First-principles data

trigonal Nb₂MoReS₈ (P3m1) | DFT-HSE06 | computed bandgap 0.00 eV
trigonal AlBN₂ (P3m1) | GW (G₀W₀@r²SCAN) | computed bandgap 5.83 eV
orthorhombic HfTiTa₂Si₄ (Pmmm), on the lattice of HfTiV2Si4 | DFT-HSE06 | computed bandgap 0.00 eV
tetragonal WCo₂Zn (P4/mmm), -2.4% biaxial strain in the (001) plane | DFT-HSE06 | computed bandgap 0.00 eV
orthorhombic MoTeSe (Pmn2₁) | DFT (LDA) | computed bandgap 0.00 eV
Zn2BiSbO6 (R-3) | evGW@r²SCAN | computed bandgap 4.10 eV
monoclinic C₁₀H₈N₂S₂ (P2₁/c), at 3 GPa | GW (G₀W₀@r²SCAN) | computed bandgap 4.26 eV
Al4NP2Sb (Ima2) | DFT-HSE06 | computed bandgap 0.00 eV